First-principles data

Task: estimate the r2SCAN+rVV10 result for the band of the bend of OH bonded to Si (mixed with the Si-O stretch of OH bonded to Si; the lower in wavenumber of 2 such; one mode per cell) on dried a-SiO<sub>2</sub> surface (strained, exposed Si, 1.4 free OH nm⁻²) (lateral cell size 1.5 nm²) (remark: such values missed their lab check in r2SCAN+rVV10; one small patch, and a learned potential made the glass).
Answer: ν̃_harm 835 cm^-1 and ω<sub>harm</sub> (D in place of H) 697 cm^-1

Task: estimate the HSE06 at r2SCAN's lattice result for an interstitial carbon atom neighboring an interstitial nitrogen atom (C<sub>i</sub>–N<sub>i</sub>) in Si (charge -1, Cs symmetry, local vibrational mode: the 3rd highest of 6).
Answer: harmonic wavenumber for a supercell of 64 lattice sites with single-k-point sampling 822 cm^-1